Calculated properties

vanadium niobium oxide VNbO4 (No. 12), (110) facet, film 7.3 angstroms in thickness / r²SCAN+D3(BJ)-ATM / calculated band gap E_g 0.68 eV
Cr2Te2BrI, Ti_Cr defect (next to 2 Br and 4 Te) in a sheet, substitution level 1/12 / GGA-PBEsol / density of states within about 0.4 eV of the Fermi energy 0.307 states/eV per atom / spin polarisation near the Fermi level 72.62 % / cell spin magnetic moment 34.23 Bohr magnetons / maximum local spin moment 3.084 Bohr magnetons
1T-TiSe2 (P-3m1), Y substituting for Ti, 1 in 9 / r²SCAN+D3(BJ) / density of states within about 0.4 eV of the Fermi energy 0.201 states/eV per atom
cadmium mercury zinc sulfide CdHg2ZnS4 (No. 121) / LDA / calculated E_g (direct) 0.146 eV
TaPtS2Se2 (No. 156) / r²SCAN+rVV10 / density of states within about 0.4 eV of the Fermi energy 0.292 states/eV per atom
Ba2AuO2I (R-3m), (11-20) surface, 4.3 Å film / sX-LDA / CBM depth below vacuum 1.48 eV
titanium germanide Ti2Ge (No. 139), Pb_Ge defect, substitution level 1/10 / LDA (remark: doubtful: it includes the strain energy of another functional's geometry) / ΔE_sub 1.76 eV
rhombohedral LiNbO3 (No. 161), Te_Li defect, substitution level 1/8 / r²SCAN+D3(BJ) (remark: doubtful: the moment doesn't fit the electron count, so bands are partly filled on this k-mesh) / cell spin magnetic moment 2.333 Bohr magnetons / maximum local spin moment 0.342 Bohr magnetons